Computed values

trirutile Ta2VO6, Li substituting for Ta, 1 in 8 by r2SCAN meta-GGA (remark: not the ground state) -> substitutional energy 1.40 eV
P2S5 in C2/c, As substituting for S (site 2 of 3), 1 in 40 by r2SCAN+D3(BJ) -> calculated largest gap near E_F 0.425 eV, calculated HOMO-LUMO gap 0.425 eV
Na2AgPO4 in I-42m by BLYP -> hole effective mass m_h* harmonically averaged over directions 1.711 m₀
manganese gallate (MnGa2O4) in C2/m by r2SCAN+rVV10 (remark: not the ground state; doubtful) -> hole effective mass m_h* harmonically averaged over directions 1.514 m₀
PtAg in P4/nmm, (110) surface plane, 7.9 Å film by HSE06 hybrid DFT -> calculated energy gap 0.00 eV
Ba6Sr2Pd in Fm-3m, neutral Sr-site vacancy, 36-atom cell, from the pure elements by PET-OMat-S+D3(BJ) (machine-learned potential) -> E_f 0.73 eV
LaCo4Al in P-6m2, Ge substituting for Al, 1 in 6 by r2SCAN+rVV10 -> substitutional energy -0.25 eV
Sc2AsS in R-3m by DFT (PBEsol) -> single-crystal elastic constant C13 68.29 GPa, single-crystal elastic constant C33 159.5 GPa, single-crystal elastic constant C44 83.47 GPa, Hill-averaged Poisson ratio 0.234, longitudinal acoustic velocity (polycrystalline average) 6.442 km s⁻¹, transverse sound velocity v_t of the polycrystalline aggregate 3.796 km s⁻¹
HfWO5 in Pm by SCAN -> E_form -2.82 eV per atom
La2IrIn8 in P4/mmm, neutral In-on-La antisite defect, 33-atom cell by r2SCAN meta-GGA -> avg. 1NN radial relaxation around the defect (+ outward, − inward) -0.032 Å, displacement d_max of the most displaced host atom 0.112 Å
ScPd2Ga in P63/mmc, (11-20) surface, 10.6 Å film by r2SCAN meta-GGA -> vacuum work function 4.22 eV
WRh3 in P6_3/mmc, Ir substituting for Rh, 1 in 18 by r2SCAN meta-GGA -> lattice parameter a 5.467 Å, c lattice constant 4.345 Å, mean distance between the dopant and its 12 nearest neighbours 2.710 Å, volume change per atom 0.165 %
UMoB4 in Cmmm, Hf substituting for U, 1 in 4 by DFT (PBEsol) -> lattice parameter a 7.271 Å, unit cell dimension b 9.277 Å, c lattice constant 3.576 Å, mean distance between the dopant and its 18 nearest neighbours 2.772 Å, volume change per atom -1.417 %
Ta5Nb4Ru in P4/mmm by DFT (PBEsol) -> lowest zone-center optical phonon frequency (negative if imaginary) 43.15 cm^-1
Sc2Zn3Si in Fmmm by r2SCAN meta-GGA -> lattice parameter a 6.517 Å, unit cell dimension b 8.446 Å, c lattice constant 14.61 Å
Ce2Fe12Co5 in R-3m by DFT (PBEsol) (remark: doubtful) -> N(E) within ~0.4 eV of E_F 1.410 states/eV per atom, spin polarisation in the vicinity of the Fermi level -25.26 %, highest spin moment of any atom 2.183 μB
InAl2P2Sb in I-4m2 by HSE06 hybrid DFT -> lattice parameter a 4.123 Å, c lattice constant 17.58 Å, density 3.917 g cm⁻³, average nearest-neighbour interatomic distance 2.476 Å, separation of the closest pair of atoms 2.420 Å
Ag2TcI6 in R-3, neutral Ag-site vacancy, 36-atom cell, from the pure elements by SG4 (remark: doubtful: it includes the strain energy of another functional's geometry) -> E_f 0.42 eV
Hf5ZrZn2P2 in Cm by PET-OMAD-S (machine-learned potential) -> B_0 119 GPa
Sr2AgZn in Amm2, (010) surface plane, 4.5 Å film by r2SCAN meta-GGA -> N(E) within ~0.2 eV of E_F 0.754 states/eV per atom
Ca2Pd3AgSb4 in P-4m2, neutral Ca-site vacancy, 30-atom cell by HSEsol -> N(E) within ~0.4 eV of E_F 0.376 states/eV per atom
Be2HgZn3S6 in C2, (100) surface plane, 11.1 Å film by r2SCAN meta-GGA -> ionization energy 6.28 eV
NaBa3Ta2O9 in P-3m1, neutral O-site vacancy (next to 1 Ta), 45-atom cell by vdW-DF-cx -> N(E) within ~0.4 eV of E_F 0.499 states/eV per atom
BaHfWN4 in P2_1/m, Se substituting for N (site 1 of 3), 1 in 16 by r2SCAN meta-GGA -> lattice parameter a 5.858 Å, unit cell dimension b 5.856 Å, c lattice constant 7.376 Å, average distance from the impurity site to its closest neighbour 2.492 Å, volume change per atom 4.091 %